Task: estimate the RPBE result for BaF$_{2}$ (Fm$\bar{3}$m, no. 225) (using the PbF$_{2}$ cell parameters).
Answer: electron band mass 0.49 mₑ

Task: estimate the PBEsol result for RbO3Br (R3m) (remark: without LO-TO splitting).
Answer: highest phonon wavenumber at q = 0 (without LO–TO splitting) 772 cm⁻¹

Q: What does PET-OMat-S (machine-learned potential) give for AlBAs$_{2}$ (R3m, no. 160) (at a pressure of 5 GPa)?
A: The Tr(κ$_{L}$)/3 at 300 K is 59.33 W/(m·K), the lattice thermal conductivity perpendicular to the c axis at 300 K is 62.37 W/(m·K), the c-axis phonon thermal conductivity κ$_{ph}$ at T = 300 K is 53.26 W/(m·K) and the κ$_{l}$,avg (300 K, no isotope scattering) is 59.85 W/(m·K).

Task: estimate the PET-OMat-S (machine-learned potential) result for O3-RhNaO$_{2}$ (+1% biaxial strain parallel to (11$\bar{2}$0)).
Answer: energy relative to the unstrained structure 1.530 meV atom⁻¹ and half-trace of the in-plane stress tensor (compression negative) 2.169 GPa